Calculated properties

1. As₃Cu₂Zr₂ (R-3m, no. 166): DFT (r2SCAN) bulk modulus B_0 121 GPa
2. Cd₂HgS₃ (Cc, no. 9): r2SCAN+rVV10 bulk modulus B_0 63 GPa
3. CuLiNiSn (F-43m, no. 216): r2SCAN+rVV10 bulk modulus B_0 110 GPa
4. O₈Ru₃Sr₂ (C2/m, no. 12): r2SCAN+rVV10 bulk modulus B_0 131 GPa
5. MoO₃₂Sn₄Ti₆W₃ (P1, no. 1): r2SCAN+rVV10 bulk modulus B_0 147 GPa
6. Ac₂GaLaN₃ (R-3m, no. 166): DFT (r2SCAN) bulk modulus B_0 91 GPa
7. B₄BaHN₅ (P2₁/c, no. 14): DFT (r2SCAN) bulk modulus B_0 50 GPa
8. O₂Ti (C2/m, no. 12): r2SCAN+U bulk modulus B_0 172 GPa [lab value: O2Ti (rutile, P42/mnm): bulk modulus = 216 GPa (isothermal)]